Computed values

r2SCAN predicts that GeSi2O6 [C2, monoclinic] has a calculated density of 3.21 g/cc, an energy above the convex hull of competing phases of 29 meV per atom and an atomisation energy per atom of 5.95 eV atom⁻¹. r²SCAN+rVV10 predicts that Cs2HgSiTe4 [I-42m, tetragonal] has a magnetic moment per atom of 0.00 μB per atom. r2SCAN gives Sc3VO6 [R-3, rhombohedral] (remark: the magnetic order is undecided) a magnetic moment per atom of 0.20 μB per atom. r²SCAN0 predicts that Ba7Sr8Ca(O2)16 [P1] has an E_form of -2.04 eV atom⁻¹. RPBE gives the (0001) surface plane of Mn2Al5 [P63/mmc, hexagonal] (slab: large) a hydrogen adsorption energy calculated with the RPBE functional of -0.37 eV, a chlorine adsorption energy calculated with the RPBE functional of -1.75 eV and a RPBE adsorption energy of H relative to that of Cl of 1.38 eV. r2SCAN predicts that the (114) surface plane of Ta7Nb [I4/mmm, tetragonal] has a work function of 4.81 eV. HSE06 predicts that Na3GeTe3 [P21/c, monoclinic] has a calculated direct band gap of 2.06 eV. HSE06+D3 gives LaGaSe2 [Cmcm] a magnetic moment per atom of 0.00 μB per atom.